DFT results

1. α-cristobalite SiO<sub>2</sub>(101) surface with 4.9 single silanol groups/nm², reaction O-SiH2I* + OH → O-SiHI* + H2O (hydrogen abstraction by a radical; following O-H* + SiH2I2 → O-SiH2I* + HI; the grafted Si is bonded to one O of the surface), simulation box cross-sectional area: 1.63 nm2: rev-vdW-DF2//r²SCAN+rVV10 (remark: not checked against measurements; a lower path may exist; depends by tenths of an eV on whether the radical is hydrogen-bonded; depends on whether the radical takes a hydrogen bond; the saddle may be that of another motion) transition-state energy above the adsorbed reactants 0.21 eV, transition-state energy relative to the separated reactants -0.26 eV, reverse activation barrier E<sub>a</sub>,r with respect to the adsorbed products 1.77 eV, overall activation energy (maximum energy increase from any state to any later state, including desorption) 0.51 eV